r²SCAN gives HfTi2PdNi3Sb4 (Pm, #6) a mean density of states in a window of roughly ±0.4 eV centred on EF of 0.423 states/eV per atom, a Hill-averaged shear modulus GH of 46.00 GPa, an aggregate Young's modulus Y (VRH) of 120.6 GPa, an isotropic Poisson ratio (VRH) of 0.311, a longitudinal sound speed in the polycrystalline material of 4.448 km s⁻¹ and a transverse sound velocity vt of the polycrystalline aggregate of 2.328 km s⁻¹. GGA-PBEsol predicts that Hf7Ni6 (R-3m, #166) has a mean density of states in a window of roughly ±0.4 eV centred on EF of 0.972 states/eV per atom.